Calculated properties

Task: estimate the GGA-PBEsol result for orthorhombic Mg7PbSe6Te2 (space group Amm2, no. 38) (+2.4% uniaxial strain along [001]).
Answer: longest distance from Se to its first shell of neighbours 2.608 Å and mean transverse strain -1.016 %

Task: estimate the PBE+D3(BJ) result for monoclinic indium monoselenide (+0.75% uniaxial strain along [010]).
Answer: longest distance from Se to its first shell of neighbours 2.729 Å and mean transverse strain -0.308 %

Task: estimate the r²SCAN+D3(BJ) result for monoclinic Zr2TiSSe5 (space group Cm, no. 8) (at 1 GPa).
Answer: longest distance from Se to its first shell of neighbours 2.685 Å and change in volume -2.824 %

Q: What does rev-vdW-DF2 give for orthorhombic iron selenide (FeSe) (space group Cmme, no. 67) (+1.2% biaxial strain in the (001) plane)?
A: The longest distance from Se to its first shell of neighbours is 2.333 Å and the strain normal to the (001) plane is -1.177 %.

Task: estimate the GGA-PBEsol result for orthorhombic TlGaSeTe (space group Fmmm, no. 69) (-0.8% uniaxial strain along [100]).
Answer: longest distance from Se to its first shell of neighbours 2.455 Å and mean transverse strain 0.225 %

Task: estimate the r²SCAN+rVV10 result for monoclinic ordered GeS0.25Se0.5Te0.25 (space group Pm, no. 6) (+0.75% uniaxial strain along [100]).
Answer: longest distance from Se to its first shell of neighbours 2.570 Å and mean transverse strain -0.224 %

Q: What does PBE+D3(BJ) give for monoclinic TaPt3Se8 (space group P2/m, no. 10) (+1.2% biaxial strain in the (100) plane)?
A: The longest distance from Se to its first shell of neighbours is 2.616 Å and the strain normal to the (100) plane is -1.838 %.

Q: What does PBE+D3(BJ) give for monoclinic TiZr2TaSe8 (space group C2/m, no. 12) (+0.75% biaxial strain in the (100) plane)?
A: The longest distance from Se to its first shell of neighbours is 2.667 Å and the strain normal to the (100) plane is -0.332 %.

Task: estimate the GGA-PBEsol result for MgCd3S2Se2 (space group Amm2) (+1.2% biaxial strain in the (010) plane).
Answer: longest distance from Se to its first shell of neighbours 2.626 Å and strain normal to the (010) plane -1.182 %

Task: estimate the r²SCAN+D3(BJ) result for Mo4Se3Te5 (space group Pm) (at 4 GPa).
Answer: longest distance from Se to its first shell of neighbours 2.642 Å and change in volume -7.233 %

Task: estimate the PBE+D3(BJ) result for monoclinic HfSnS2Se2 (space group Pm, no. 6) (at 1 GPa).
Answer: longest distance from Se to its first shell of neighbours 2.716 Å and change in volume -3.030 %